monoclinic YRuCu (C2/m, no. 12), $\mathrm{Ca_{Y}}$ center, 1 in 12 / DFT-PBEsol / substitution energy: 0.70 eV
tetragonal RuRh$_{2}$Ga$_{3}$ (P4/mmm, no. 123), neutral $\mathrm{V_{Ga}}$ center (14-fold site), 24-atom cell / r2SCAN+rVV10 / density of states N(E) averaged over approximately E$_{F}$ ± 0.4 eV: 0.471 states/eV per atom
tetragonal LaTiIr$_{2}$Ga(100) (I$\bar{4}$m2, no. 119), 6.1 Å film / optB88-vdW / density of states N(E) averaged over approximately E$_{F}$ ± 0.2 eV: 0.675 states/eV per atom
β-TaNO (P2$_{1}$/c, no. 14), $\mathrm{Zn_{Ta}}$ center, 1 in 8 / DD-PBE0 / calculated width of the largest electronic gap close to E$_{F}$: 1.366 eV / calculated gap between the highest occupied and lowest unoccupied levels: 1.366 eV / total spin magnetic moment of the cell: 1 Bohr magnetons / highest spin magnetic moment among all atomic sites: 0.281 Bohr magnetons [experiment: undoped TaNO (P21/c): band gap = 2.5 eV (approximate value)]